O interstitial in amorphous Ga$_2$O$_3$, at the position where it settles into a peroxide moiety at charge 0, one O bridging Ga atoms at 1.93 and 1.96 Å, the other bridging Ga atoms at 2.03 and 2.12 Å
functional: HSE06 (relaxed in HSE06)
remark: a learned potential made the glass; not checked against measurements, and a related check on crystals missed; the RPA puts such levels lower in energy; one site in one model
(0/−2) level's depth below the conduction band minimum: 1.79 eV

h-BN-like ZnO with 4.17% In and 2.08% compensating vacancies on the cation sublattice, constrained to be planar, unstressed, disorder represented by a single Zn$_{45}$In$_2$O$_{48}$ quasirandom cell
functional: DFT-PBEsol
remark: not checked against measurements
a lattice parameter: 3.426 Å
lattice constant c: 4.493 Å

a parallel bilayer of BN sliding from Ab Bc to Ab Ca stacking, under a vertical pressure of 4 GPa, sites lettered from the bottom, anions in capitals
functional: HSE06-D3(BJ) on r2SCAN+rVV10 geometries
remark: not checked against measurements
change in the electrostatic potential rise from the vacuum below to the vacuum above: -411.6 mV
switchable 2D polarisation (half the magnitude of the change in vertical dipole per unit area): 1.822 pC/m

amorphous In-Ga-Zn oxide (In:Ga:Zn = 1:3:6), O atom (bonded to 2 Ga and 1 Zn; 3.00 Å from the defect) at an O vacancy (charge 0; the missing O was bonded to 1 In, 2 Ga and 1 Zn; nearest metals Ga at 1.7 Å, Ga at 1.7 Å, Zn at 1.8 Å, In at 2.7 Å and Ga at 3.2 Å)
functional: LAK on r2SCAN geometries
remark: such values missed their lab check; a learned potential made the glass
C_Q (e²qQ/h) of ¹⁷O: 4.67 MHz

gas-phase reaction La(OtBu)3 + H2O → La(OH)(OtBu)2 + tBuOH
functional: PBE0-D3(BJ)
remark: not checked against measurements
reaction enthalpy at 298 K: 12.1 kJ/mol
reaction entropy at 298 K and 1 bar: 43 J/(mol K)

layered hexagonal phase of Al$_{0.67}$Sc$_{0.33}$N with an yttrium cation fraction of 16.7%, constrained to stay flat, unstressed, disorder represented by a single Al$_{24}$Sc$_{16}$Y$_8$N$_{48}$ quasirandom cell
functional: HSE06 on r2SCAN+rVV10 geometries
remark: this method missed its lab check
theoretical E$_{gap}$ (counting any defect levels): 2.13 eV

adsorbate-free Mo (110) facet, N atom (in C8H24N4Ta; bonded to 2 C and Ta, and to Mo of the surface; N-C 1.46 to 1.47 Å, N-Ta 2.15 Å, N-surface Mo 2.27 Å) of reacted Ta(NMe2)5 (split into C8H24N4Ta (on Mo) and C2H6N (on Mo)), coverage = 0.89/nm2
functional: r2SCAN ΔSCF on r2SCAN+rVV10 geometries
remark: not checked against measurements; other products may be lower
N 1s core-level shift with respect to the mean of the nonequivalent N sites bound to 2 C and Ta in gaseous PDMAT after adding the adsorbate-free surface's work function: 0.73 eV
initial-state part of the N 1s shift (relative to N bonded to 2 C and Ta in gaseous Ta(NMe2)5, the mean over its unlike such atoms, after adding the adsorbate-free surface's work function): 2.82 eV
final-state (screening) part of the N 1s shift (relative to N bonded to 2 C and Ta in gaseous Ta(NMe2)5, the mean over its unlike such atoms, after adding the adsorbate-free surface's work function): -2.09 eV

gas-phase reaction NbEt5 → NbHEt4 + C2H4
functional: ωB97M-V
magnitude of the imaginary frequency at the transition state: 96 cm^-1
d$_{TS}$(C-H), breaking bond: 2.037 Å
d$_{TS}$(Nb-C), breaking bond: 2.580 Å
Nb-H distance of the forming bond at the TS: 1.771 Å

reaction MgClI(g) + e⁻ → MgCl⁺(g) + I(g) + 2e⁻
functional: PBE0-D3(BJ)//ωB97X-D3(BJ)
remark: not checked against measurements
thermochemical threshold E$_{th}$(0 K): 11.15 eV

gaseous Mo(dmae)2, name: bis(2-dimethylaminoethoxo)molybdenum
functional: ωB97M-V//ωB97X-D3(BJ)
remark: a ground state's spin is unsure
cation energy change on optimisation from the neutral molecule's geometry: -0.76 eV

gas-phase dissociative electron attachment e⁻ + Ru(dmbd)(CO)3 → Ru(dmbd)(CO)2⁻ + CO, dmbd: 2,3-dimethylbutadiene
functional: B2GP-PLYP-D3(BJ)//ωB97X-D3(BJ)
remark: not checked against measurements
thermochemical threshold E$_{th}$(0 K): 0.62 eV

Mn at the coincidence boundary between Mo (001) and TiN (001), 0.79 nm² of interface per solute atom, surface cell ratio 8:9, relative rotation 45°, residual TiN strain -0.7% / -0.7%
functional: DFT-r2SCAN
remark: not checked against measurements; an idealized interface, with no sites tried inside the TiN
min E$_{seg}$ vs. substitutional solute in bulk Mo (E$_{seg}$ < 0: segregation favored): -1.18 eV

metathesis reaction RhCl(CO)$_2$ + Si$_2$H$_6$ → RhH(CO)$_2$ + SiH$_3$SiH$_2$Cl in the gas phase
functional: transition-state theory with Eckart tunneling on PW6B95-D3(BJ)//ωB97X-D3(BJ)
remark: not checked against measurements; one step's saddle wasn't found in DFT; overstated, as the saddle lies below the reactants; the pair may be trapped as a complex
common logarithm of the high-pressure limiting rate coefficient in cm³ molecule⁻¹ s⁻¹ at 100 °C: -9.5
common logarithm of the high-pressure limiting rate coefficient in cm³ molecule⁻¹ s⁻¹ at 200 °C: -9.6
common logarithm of the high-pressure limiting rate coefficient in cm³ molecule⁻¹ s⁻¹ at 300 °C: -10.2
common logarithm of the high-pressure limiting rate coefficient in cm³ molecule⁻¹ s⁻¹ at 400 °C: -10.8

loss of one H atom from adsorbed CNH$_2$ to the surface, forming CNH* and H*, on Si-terminated NiSi$_2$(111)
functional: rev-vdW-DF2
d$_{TS}$(N-H), breaking bond: 1.40 Å
magnitude of the imaginary vibrational wavenumber at the saddle point, slab kept rigid: 1352 cm^-1
net Bader charge of the adsorbate at the transition state: -0.86 e
ΔZPE‡ (forward): -0.18 eV

amorphous Si3N4 with 4.3 NH2 and 4.3 NH per nm², reaction N-H* + Ru(tmm)(CO)3 → N-Ru(CO)3(tmm·H)* (Ru(tmm)(CO)3 = tricarbonyl(trimethylenemethane)ruthenium) at a full inhibitor layer of dichlorodimethylsilane (bound by SiMe2Cl2 + H* → SiC2H6Cl* + HCl; 2.6 per nm²), less one molecule per cell,, 1.16 nm² cell, gas at 10 Pa
functional: transition-state theory on r2SCAN+rVV10
remark: not checked against measurements; from a constrained structure, not a true saddle; its edge-sharing tetrahedra may be unusually reactive; one patch of a glass that a learned potential made; the slab has a lower form; the true top may be higher; with estimated vibrations
Arrhenius E$_a$ of the reaction from the adsorbed state at 250 °C: 1.16 eV
base-10 logarithm of the Arrhenius A factor for reaction from the adsorbed precursor state in s⁻¹ at 250 °C: 13.2
log10[k(250 °C)/s⁻¹] for the adsorbed precursor state reacting: 2.0
log10 of the rate constant of the reverse reaction in s⁻¹ at 250 °C: 7.1
log10 of the gross forward rate per site in s⁻¹ at 250 °C, not corrected for the reverse reaction: -6.8

Hf$_{0.5}$Zr$_{0.5}$O$_2$:Ce (Pca2₁, Ce on 6.25% of cation sites), coherent with the (001) plane of the polar phase at +2% biaxial strain, in its own most stable orientation, one SQS supercell (Hf$_{15}$Zr$_{15}$Ce$_2$O$_{64}$)
functional: r2SCAN+rVV10
average AIM (Bader) charge of Ce: 2.42 e
average AIM (Bader) charge of Hf: 2.73 e
average AIM (Bader) charge of Zr: 2.69 e
average AIM (Bader) charge of O: -1.35 e

clean GaN(10$\bar{1}$0), reacted EtSH (split into C2H5S (on Ga) and H (on N)), coverage = 1.01/nm2
functional: r2SCAN on r2SCAN+rVV10 geometries
remark: other products may be lower
change in vacuum level on adsorption (after minus before): -0.04 eV

clean TiN(100), RuO4 adsorbed on a full inhibitor layer of butanethiol (bound by BuSH → C4H9S* + ½ H2; 5.6 per nm²), less one molecule per cell,, in-plane cell area 1.78 nm²
functional: transition-state theory on r2SCAN+rVV10
remark: not checked against measurements; its electronic state is in doubt; the adsorbed precursor is ionized, so this holds only at about one per cell; the reference layer relaxed to a lower form; with estimated vibrations
molecular desorption activation energy from the local Arrhenius slope at 250 °C: 0.75 eV
log10(A$_{des}$ / s⁻¹) for molecular desorption at 250 °C: 15.4
base-10 logarithm of the rate constant for desorption of the intact molecule in s⁻¹ at 150 °C: 6.4
base-10 logarithm of the rate constant for desorption of the intact molecule in s⁻¹ at 250 °C: 8.2
base-10 logarithm of the rate constant for desorption of the intact molecule in s⁻¹ at 350 °C: 9.3

wurtzite BeO in P63mc, As on O's site, charge -1, no free-carrier scattering, 1e20 defects/cm³, averaged over directions
functional: r2SCAN + T-matrix and Boltzmann transport
remark: this method missed its lab check on dopants that give free carriers; the defect's scattering is probably a little low; the change in the bonds probably reaches beyond the atoms calculated
κ$_L$ at 200 K: 172 W/(m K)
κ$_L$ at 400 K: 112 W/(m K)
κ$_L$ at 600 K: 83.4 W/(m K)

oxygen vacancy (V_O) in the vicinity of the Si$_4$O$_5$N$_2$/Si(001) interface, 4.7 Å into the amorphous Si4O5N2 from interface 1, total charge 0, reaction: among the atoms of Si-Si + H2, a step that breaks H-H and forms Si-H and Si-H
functional: HISS + transition-state theory with a kT/h prefactor
remark: one path at one site in one model; a more direct path may be much lower; may include a change elsewhere in the stack; not checked against measurements
log10 of the zero-point-energy-corrected forward reaction frequency in Hz (s⁻¹) at 125 °C: -2.0
log10 of the zero-point-energy-corrected forward reaction frequency in Hz (s⁻¹) at 400 °C: 4.3
decadic logarithm of the ZPVE-corrected rate constant of the reverse reaction in s⁻¹ at 125 °C: -39.2
decadic logarithm of the ZPVE-corrected rate constant of the reverse reaction in s⁻¹ at 400 °C: -17.7

In-Zn-O in the amorphous phase (In:Zn at. ratio 1:5), In atom (neighbours O at 2.07, 2.10, 2.12, 2.21 and 2.27 Å; nearest metal Zn at 2.98 Å; 4.36 Å from the defect) at interstitial H (charge 0; as H on metal; nearest metals Zn at 1.7 Å, Zn at 1.8 Å, Zn at 2.9 Å, Zn at 3.2 Å and Zn at 3.2 Å)
functional: HSE06 on r2SCAN geometries
remark: a learned potential made the glass; this form is never the stable one in HSE06
local s spin magnetization inside the PAW sphere: -0.001 electrons
p-orbital spin population in the atom's PAW sphere: 0.000 electrons
d-orbital spin population in the atom's PAW sphere: 0.001 electrons

gas-phase oxidative addition NbCp(CO)3 + H2 → NbH2Cp(CO)3
functional: transition-state theory with Eckart tunneling on PW6B95-D3(BJ)//ωB97X-D3(BJ)
remark: the same calculation in ωB97M-V missed its lab check on rates; in ωB97M-V at 300 °C it's limited by collisions, so only an upper bound; overstated, as the saddle lies below the reactants; may be far slower at low pressure
common logarithm of the high-pressure limiting rate coefficient in cm³ molecule⁻¹ s⁻¹ at 100 °C: -8.8
common logarithm of the high-pressure limiting rate coefficient in cm³ molecule⁻¹ s⁻¹ at 200 °C: -8.8
common logarithm of the high-pressure limiting rate coefficient in cm³ molecule⁻¹ s⁻¹ at 300 °C: -8.8
common logarithm of the high-pressure limiting rate coefficient in cm³ molecule⁻¹ s⁻¹ at 400 °C: -8.8

m-O$_2$Zr, $\mathrm{Fe_{i}}$
functional: DFT-r2SCAN
remark: a lower state may be missing
m$_{loc}$(Fe), q = +3, PAW-sphere projection: 2.67 Bohr magnetons
m$_{loc}$(Fe), q = 0, PAW-sphere projection: 2.48 Bohr magnetons
m$_{loc}$(Fe), q = -1, PAW-sphere projection: 1.56 Bohr magnetons

cleavage of the Si–N bond of the silicon nitride cluster model Si(NH2)3-NHSi(OH)3 by HF in aqueous solution, 3 additional explicit water molecules, 1 M etchant, associative mechanism
functional: r2SCAN-D4/SMD//B3LYP-D4
remark: this method missed its lab check; the change with temperature is unreliable; probably overstates the barrier, as another protonated group would leave first; ωB97M-V's Si-N barriers are far below those from measured etch rates
log10 of the pseudo-first-order Eyring rate constant per bond in s⁻¹ at 80 °C and 1 mol/L etchant: 7.9